Simulation summary

Calculations on cubic cesium thallium trichloride (Fm-3m) (uniaxial strain ε = +3% along [111]) with SevenNet-0 (machine-learned potential) yield an energy relative to the unstrained cell of 0.803 meV/atom and a uniaxial stress, positive in tension of 0.248 GPa. Calculations on Ba2ZrTiO6 (Fm-3m) (+4.5% biaxial strain in the (001) plane, other dimensions held) with rigid-ion Morse (force field) yield an energy relative to the unstrained cell of 55.97 meV/atom and a mean in-plane stress, positive in tension of 12.68 GPa. With PBEsol, we obtain for Na2Mg2CS (P4mm) (-0.75% biaxial strain in the (001) plane) an energy relative to the unstrained cell of 0.625 meV/atom and a mean in-plane stress, positive in tension of -0.723 GPa. With SevenNet-0 (machine-learned potential), we obtain for Ge2InSbTe5 (Cm) (+3% biaxial strain in the (100) plane) an energy relative to the unstrained cell of 9.861 meV/atom and a mean in-plane stress, positive in tension of 1.470 GPa. Calculations on SnGeSi6 (R3m) (+1.2% equibiaxial strain in (0001)) with SevenNet-0 (machine-learned potential) yield an energy relative to the unstrained cell of 2.759 meV/atom and a mean in-plane stress, positive in tension of 1.624 GPa. With PBE, we obtain for Ga2AsBi (P-4m2) (-0.75% equibiaxial strain in (110)) an energy relative to the unstrained cell of 0.761 meV/atom and a mean in-plane stress, positive in tension of -0.520 GPa. With LDA, we obtain for Ga3Al3N2P4 (Cm) (+1.6% equibiaxial strain in (010)) (remark: doubtful) an energy relative to the unstrained cell of 5.762 meV/atom. With MACE-MPA-0 (machine-learned potential), we obtain for TaWC (C2/m) (-3.6% equibiaxial strain in (001)) an energy relative to the unstrained cell of 64.74 meV/atom and a mean in-plane stress, positive in tension of -21.24 GPa. Calculations on a sheet of gallium monoselenide (GaSe) (in-plane strain: +1.2%, biaxial) with r²SCAN yield an energy relative to the unstrained cell of 2.472 meV/atom and a mean in-plane stress, positive in tension of 1.188 N/m. With MACE-MPA-0 (machine-learned potential), we obtain for antiperovskite La3InN (Pm-3m) (-1% biaxial strain in the (001) plane) an energy relative to the unstrained cell of 1.966 meV/atom and a mean in-plane stress, positive in tension of -1.194 GPa. With PET-OMat-S+D3(BJ) (machine-learned potential), we obtain for Hf3ZrO8 (P-42m) (uniaxial strain ε = -3% along [001]) an energy relative to the unstrained cell of 9.638 meV/atom and a uniaxial stress, positive in tension of -9.727 GPa. With PBEsol, we obtain for ZnCdGeSiO6 (R3) (+3% uniaxial deformation along [0001], cell otherwise fixed) an energy relative to the unstrained cell of 4.367 meV/atom and a uniaxial stress, positive in tension of 3.939 GPa. Calculations on Tl2Ga2SbBi3 (Pm) (-3.6% biaxial strain in the (001) plane, other dimensions held) with PET-OMat-S (machine-learned potential) yield an energy relative to the unstrained cell of 15.35 meV/atom and a mean in-plane stress, positive in tension of -2.427 GPa. With SevenNet-0 (machine-learned potential), we obtain for BaMnAu2 (P4/mmm) (-0.5% equibiaxial strain in (110)) an energy relative to the unstrained cell of 0.226 meV/atom and a mean in-plane stress, positive in tension of -0.299 GPa. With CHGNet 0.3.0 (machine-learned potential), we obtain for TiVCN (P4/mmm) (+3% uniaxial deformation along [001], cell otherwise fixed) an energy relative to the unstrained cell of 6.946 meV/atom and a uniaxial stress, positive in tension of 7.125 GPa. Calculations on WMo3 (Pmma) (+3.6% uniaxial deformation along [001], cell otherwise fixed) with PET-MAD-S 1.6 (machine-learned potential) yield an energy relative to the unstrained cell of 21.17 meV/atom and a uniaxial stress, positive in tension of 11.66 GPa. With PET-OMat-S (machine-learned potential), we obtain for Li2FeO3 (C2/m) (-2% equibiaxial strain in (001)) an energy relative to the unstrained cell of 6.227 meV/atom and a mean in-plane stress, positive in tension of -5.834 GPa. Calculations on Cs2Zn3ZrF12 (R-3m) (+2.4% equibiaxial strain in (0001)) with LDA yield an energy relative to the unstrained cell of 5.935 meV/atom and a mean in-plane stress, positive in tension of 2.452 GPa. With PET-MAD-S 1.6 (machine-learned potential), we obtain for MgHgS2 (R3m) (-2.4% uniaxial strain along [11-20], other dimensions held) an energy relative to the unstrained cell of 3.680 meV/atom and a uniaxial stress, positive in tension of -2.034 GPa. With PET-OMAD-S (machine-learned potential), we obtain for Ta3Nb3Pb2 (R32) (+2.4% biaxial strain in the (0001) plane) an energy relative to the unstrained cell of 7.113 meV/atom and a mean in-plane stress, positive in tension of 2.517 GPa. With PET-MAD-S 1.6 (machine-learned potential), we obtain for PbCd2SSe2 (P-3m1) (+2.4% equibiaxial strain in (0001)) an energy relative to the unstrained cell of 8.140 meV/atom and a mean in-plane stress, positive in tension of 2.237 GPa. Calculations on WAs2O7 (P2_1/c) ((010)-plane biaxial strain: +2.4%, cell clamped out of plane) with LDA yield an energy relative to the unstrained cell of 4.763 meV/atom and a mean in-plane stress, positive in tension of 2.594 GPa. Calculations on C (Fd-3m) (+2% biaxial strain in the (001) plane) with PBEsol yield an energy relative to the unstrained cell of 15.56 meV/atom and a mean in-plane stress, positive in tension of 21.79 GPa. With r²SCAN, we obtain for a sheet of nickel monotelluride (NiTe) (in-plane strain: +2.4%, biaxial) (remark: doubtful) an energy relative to the unstrained cell of 5.003 meV/atom. With PET-MAD-S 1.6 (machine-learned potential), we obtain for copper indium selenide (CuInSe2) (P3m1) ((0001)-plane biaxial strain: +2%, cell clamped out of plane) an energy relative to the unstrained cell of 7.913 meV/atom and a mean in-plane stress, positive in tension of 2.460 GPa. Calculations on Fe2AsSb (Amm2) ((001)-plane biaxial strain: +3%, cell clamped out of plane) with PET-OMat-S (machine-learned potential) yield an energy relative to the unstrained cell of 19.27 meV/atom and a mean in-plane stress, positive in tension of 5.928 GPa. Calculations on YSc5N6 (P-3m1) (+2.4% equibiaxial strain in (0001)) with PET-OMAD-S (machine-learned potential) yield an energy relative to the unstrained cell of 18.38 meV/atom and a mean in-plane stress, positive in tension of 10.13 GPa. With GFN1-xTB (tight binding), we obtain for In4PAs3 (Cmm2) ((100)-plane biaxial strain: +3.6%, cell clamped out of plane) an energy relative to the unstrained cell of 25.82 meV/atom and a mean in-plane stress, positive in tension of 3.842 GPa. With PET-MAD-S 1.6 (machine-learned potential), we obtain for Mg3F2Br4 (I4/mmm) (+1.2% biaxial strain in the (001) plane) an energy relative to the unstrained cell of 1.393 meV/atom and a mean in-plane stress, positive in tension of 0.712 GPa. Calculations on Bi4S3Te3 (R3m) (+2% uniaxial strain along [1-100]) with PBE+D3(BJ) yield an energy relative to the unstrained cell of 2.151 meV/atom and a uniaxial stress, positive in tension of 1.203 GPa. With PET-MAD-S 1.6 (machine-learned potential), we obtain for SrCa2F6 (P-3m1) ((0001)-plane biaxial strain: -3.6%, cell clamped out of plane) an energy relative to the unstrained cell of 23.11 meV/atom and a mean in-plane stress, positive in tension of -7.739 GPa. With MACE-MPA-0 (machine-learned potential), we obtain for Sn2Si3 (Imm2) (+1% biaxial strain in the (100) plane, other dimensions held) an energy relative to the unstrained cell of 2.466 meV/atom and a mean in-plane stress, positive in tension of 1.488 GPa.